the bands' velocities (r2SCAN, with PBEsol's spin-orbit correction) gives Y2Bi2Te (space group P4/nmm) (spin-orbit: if heavy) a plasma energy in r2SCAN, with any correction for spin-orbit coupling of 3.35 eV. the bands' velocities (r2SCAN, with PBEsol's spin-orbit correction) predicts that ZrTa2B6 (space group P6/mmm, No. 191) (spin-orbit: if heavy) has a plasma energy in r2SCAN, with any correction for spin-orbit coupling of 6.91 eV. the bands' velocities (r2SCAN, with PBEsol's spin-orbit correction) gives TaMn (space group Pm-3m, No. 221) (spin-orbit: if heavy) a plasma energy in r2SCAN, with any correction for spin-orbit coupling of 4.36 eV. the bands' velocities (r2SCAN, with PBEsol's spin-orbit correction) gives Hf3TlN (space group Cmcm, No. 63) (spin-orbit: if heavy) a plasma energy in r2SCAN, with any correction for spin-orbit coupling of 3.60 eV. the bands' velocities (r2SCAN, with PBEsol's spin-orbit correction) predicts that AlB2-type HfB2 (space group P6/mmm) (spin-orbit: if heavy) has a plasma energy in r2SCAN, with any correction for spin-orbit coupling of 4.63 eV. the bands' velocities (r2SCAN, with PBEsol's spin-orbit correction) gives CaThH4 (space group P4/mmm, No. 123) (spin-orbit: if heavy) a plasma energy in r2SCAN, with any correction for spin-orbit coupling of 3.72 eV. the bands' velocities (r2SCAN, with PBEsol's spin-orbit correction) predicts that TaRu7 (space group P-6m2, No. 187) has a plasma energy in r2SCAN, with any correction for spin-orbit coupling of 5.70 eV. the bands' velocities (r2SCAN, with PBEsol's spin-orbit correction) gives Y3Pd7Au2 (space group Cmmm) (spin-orbit: if heavy) a plasma energy in r2SCAN, with any correction for spin-orbit coupling of 3.49 eV. the bands' velocities (r2SCAN, with PBEsol's spin-orbit correction) predicts that TaW3 (space group Fm-3m) (spin-orbit: if heavy) has a plasma energy in r2SCAN, with any correction for spin-orbit coupling of 6.60 eV. the bands' velocities (r2SCAN, with PBEsol's spin-orbit correction) predicts that Re2B (space group P6_3/mmc, No. 194) (spin-orbit: if heavy) has a plasma energy in r2SCAN, with any correction for spin-orbit coupling of 5.83 eV. the bands' velocities (r2SCAN, with PBEsol's spin-orbit correction) gives Hf3SiN (space group Cmcm, No. 63) a plasma energy in r2SCAN, with any correction for spin-orbit coupling of 3.40 eV. the bands' velocities (r2SCAN, with PBEsol's spin-orbit correction) predicts that NaPtIr2O6 (space group Cmmm) (spin-orbit: if heavy) has a plasma energy in r2SCAN, with any correction for spin-orbit coupling of 1.95 eV. the bands' velocities (r2SCAN, with PBEsol's spin-orbit correction) predicts that Pt3InGa2 (space group P6/mmm) (spin-orbit: if heavy) has a plasma energy in r2SCAN, with any correction for spin-orbit coupling of 5.78 eV. the bands' velocities (r2SCAN, with PBEsol's spin-orbit correction) gives La3Sb2Te (space group Immm, No. 71) (spin-orbit: if heavy) a plasma energy in r2SCAN, with any correction for spin-orbit coupling of 3.35 eV. the bands' velocities (r2SCAN, with PBEsol's spin-orbit correction) predicts that Ta2BC (space group Cmcm, No. 63) (spin-orbit: if heavy) has a plasma energy in r2SCAN, with any correction for spin-orbit coupling of 4.87 eV. the bands' velocities (r2SCAN, with PBEsol's spin-orbit correction) gives LuHfN2 (space group R-3m, No. 166) (spin-orbit: if heavy) a plasma energy in r2SCAN, with any correction for spin-orbit coupling of 6.69 eV. the bands' velocities (r2SCAN, with PBEsol's spin-orbit correction) predicts that Pt4AsTe2 (space group R3m, No. 160) (spin-orbit: if heavy) has a plasma energy in r2SCAN, with any correction for spin-orbit coupling of 4.11 eV. the bands' velocities (r2SCAN, with PBEsol's spin-orbit correction) gives SrHfZr2N4 (space group R3m, No. 160) a plasma energy in r2SCAN, with any correction for spin-orbit coupling of 4.67 eV. the bands' velocities (r2SCAN, with PBEsol's spin-orbit correction) predicts that TaNbMo2 (space group Fm-3m) (spin-orbit: if heavy) has a plasma energy in r2SCAN, with any correction for spin-orbit coupling of 7.93 eV. the bands' velocities (r2SCAN, with PBEsol's spin-orbit correction) gives SrPtAl4Si2 (space group P4/mmm) (spin-orbit: if heavy) a plasma energy in r2SCAN, with any correction for spin-orbit coupling of 3.12 eV. the bands' velocities (r2SCAN, with PBEsol's spin-orbit correction) gives TaMoB2 (space group Amm2, No. 38) (spin-orbit: if heavy) a plasma energy in r2SCAN, with any correction for spin-orbit coupling of 5.91 eV. the bands' velocities (r2SCAN, with PBEsol's spin-orbit correction) gives CaRhIr (space group Cmcm, No. 63) (spin-orbit: if heavy) a plasma energy in r2SCAN, with any correction for spin-orbit coupling of 3.82 eV. the bands' velocities (r2SCAN, with PBEsol's spin-orbit correction) predicts that Rh3GaBi2 (space group P-62m, No. 189) (spin-orbit: if heavy) has a plasma energy in r2SCAN, with any correction for spin-orbit coupling of 4.59 eV. the bands' velocities (r2SCAN, with PBEsol's spin-orbit correction) gives HfTaN (space group P4/nmm, No. 129) a plasma energy in r2SCAN, with any correction for spin-orbit coupling of 4.80 eV. the bands' velocities (r2SCAN, with PBEsol's spin-orbit correction) gives Li2Y2MgHfZr2N7 (space group R3m, No. 160) (spin-orbit: if heavy) a plasma energy in r2SCAN, with any correction for spin-orbit coupling of 2.94 eV. the bands' velocities (r2SCAN, with PBEsol's spin-orbit correction) predicts that CsTi4Ge2Si2Te4 (space group C222, No. 21) has a plasma energy in r2SCAN, with any correction for spin-orbit coupling of 2.63 eV. the bands' velocities (r2SCAN, with PBEsol's spin-orbit correction) predicts that Sc2HfB4O (space group R-3m, No. 166) (spin-orbit: if heavy) has a plasma energy in r2SCAN, with any correction for spin-orbit coupling of 3.70 eV. the bands' velocities (r2SCAN, with PBEsol's spin-orbit correction) gives Sc2TlC (space group R-3m, No. 166) (spin-orbit: if heavy) a plasma energy in r2SCAN, with any correction for spin-orbit coupling of 3.16 eV. the bands' velocities (r2SCAN, with PBEsol's spin-orbit correction) predicts that Sc2BiS (space group R-3m) has a plasma energy in r2SCAN, with any correction for spin-orbit coupling of 3.36 eV. the bands' velocities (r2SCAN, with PBEsol's spin-orbit correction) gives Ni2SbAs (space group Pmmn) (spin-orbit: if heavy) a plasma energy in r2SCAN, with any correction for spin-orbit coupling of 6.08 eV. the bands' velocities (r2SCAN, with PBEsol's spin-orbit correction) gives Sc4Rh3Ir (space group Im-3m, No. 229) (spin-orbit: if heavy) a plasma energy in r2SCAN, with any correction for spin-orbit coupling of 3.76 eV. the bands' velocities (r2SCAN, with PBEsol's spin-orbit correction) predicts that Sc3Sb2Te (space group Cmcm) (spin-orbit: if heavy) has a plasma energy in r2SCAN, with any correction for spin-orbit coupling of 3.02 eV.